DFT results

| Crystal | Space group | Case | Theory | Remark | Result |
|---|---|---|---|---|---|
| Ga4Al2P3As3 | #115 | ε_[100] = +3%, uniaxial | r2SCAN | - | c 16.45 angstrom; volumetric mass density 4.114 g cm⁻³; average nearest-neighbour interatomic distance 2.404 angstrom; shortest As nearest-neighbour distance 2.437 angstrom; first-shell As bond distance (max.) 2.463 angstrom; ⟨ε⊥⟩ -0.688 % |
| Cs2PtCl2Br2 | #25 | - | PBEsol | - | formation enthalpy -1.4 eV atom⁻¹ |
| Ca4S3Se | #123 | under 0.5 GPa pressure | WC | - | atomic volume 23 Å³ per atom |
| ZrPt2S2Se4 | #8 | - | optB88-vdW | doubtful | harmonic mean of the directional hole effective masses 0.848 m0 |